Simulation summary

LiRhF4 [Cmmm, no. 65], uniaxial strain ∥ [010]: +1.2%; Hartree-Fock+SOC; cell volume per atom: 11.7 Å³/atom